At the HSE06 level, a Li_i-Mg_Hf pair in m-hafnium(IV) oxide (charge 0, spin 1/2, about C1 symmetry, nucleus: O with 3 Hf at 2.03 to 2.15 Å, 2.83 Å from the atom with the most spin) (remark: this charge is never the stable one) shows an oxygen-17 hyperfine interaction tensor eigenvalue closest to zero of 0.29 MHz, a ¹⁷O HFC principal value Aii (second largest in magnitude) of 0.63 MHz, a largest-magnitude principal value of the ¹⁷O hyperfine tensor of -18.9 MHz and a core contribution to the ¹⁷O Fermi contact term of 5.34 MHz.
At the DD-PBE0 on HSE06 geometries level, Ag_Mg in MgO (magnesium monoxide) (charge +2, spin 1/2, about D4h symmetry, nucleus: Ag with 6 O at 2.02 to 2.17 Å, part of the defect and with the most spin) shows a net unpaired spin inside the atomic Voronoi polyhedron of 0.315 electrons.